Simulation summary

When the reaction Si-CH3 + H2 → Si-H + CH4 of one molecule with one Si-CH3 bond in amorphous SiCN:H with a hydrogen content of 39 at.% (simulation cell Si₃₆N₂₂C₂₈H₅₄) (after reaction at a single typical site (originally: bond length 1.87 Å, attacked Si with 2 N and 2 C neighbors, departing C with 3 H and 1 Si at 107°, 111° and 115° to the bond)) is calculated with r²SCAN+rVV10 (remark: the glass is a bond-switching model), the Bader charge on the attacked Si atom is 2.87 e and the Bader charge q of the attacking H from the incoming molecule is -0.67 e. When the reaction Si-O + H2O → Si-OH + H-O of one molecule with one Si-O bond in Si₂₇C₁₈O₄₅H₅₄ supercell representing low-k OSG (SiCOH) with 2 terminal methyls per 3 Si (transition state of the reaction at one 1.61 Å bond chosen for a low-energy saddle point, where the Si under attack has 4 O neighbours and the leaving O has 2 Si, its other bond lying at 133° to this one) is calculated with r²SCAN+rVV10 (remark: the glass is a bond-switching model), the Bader charge on the attacked Si atom is 3.27 e, the AIM charge on the departing oxygen atom is -1.55 e, the net Bader charge on the reacting molecule's O is -1.37 e and the Bader charge on the transferred H atom is 0.67 e. We ran r²SCAN+rVV10 on the reaction Si-CH3 + H2O → Si-OH + CH4 of one molecule with one Si-CH3 bond in hydrogenated amorphous silicon-carbon alloy (a-SiC:H) with 42 at.% H (model composition Si₄₀C₄₄H₆₀) (at one 1.88 Å bond picked as typical, with the attacked Si bonded to 4 C, and the leaving C to 3 H and 1 Si at angles of 106°, 108° and 120° to the bond, before the molecule comes) (remark: the glass is a bond-switching model) and found that its Bader charge on the attacked Si atom is 2.78 e and its AIM charge on the departing carbon atom is -0.73 e.